{"compound": "Al2O3/In0.5Ga0.5As(110) stack", "system": "As atom (bonded to 2 Ga at 2.46 Å and 1 In at 2.67 Å; 2.5 Å from the defect's centre; 0.5 Å into the In0.5Ga0.5As from the interface) at a Ga dangling bond (backed by three As) (charge +1; 1.3 Å into the In0.5Ga0.5As from the interface) in a stack", "method": "PBEsol ΔSCF on HSE06 geometries", "remark": "atoms' shifts narrowly missed their lab check; one small model of the interface; the alloy is an ordered stand-in", "core-level As 3d binding-energy shift (relative to the mean line inside the In0.5Ga0.5As without the defect) [eV]": 0.18, "initial-state part of the As 3d shift (relative to the mean line inside the In0.5Ga0.5As without the defect) [eV]": 0.15, "final-state (screening) part of the As 3d shift (relative to the mean line inside the In0.5Ga0.5As without the defect) [eV]": 0.03}
{"compound": "zinc-blende GaAs", "space_group": "F-43m", "system": "O on As's site next to interstitial H, charge 0, atom: As with 4 Ga at 2.43 to 2.44 Å, 3.3 Å from the defect", "method": "PBEsol ΔSCF on r²SCAN geometries", "remark": "such values missed their lab check; one k-point can split like atoms by about 0.3 eV", "core-level As 3d binding-energy shift (relative to the perfect crystal) [eV]": -0.11}